First-principles data

- single Co adatom at a close-packed step on the Au(100) surface: r²SCAN+rVV10 energy change for attachment to the step from the lower terrace, relative to the terrace site -0.218 eV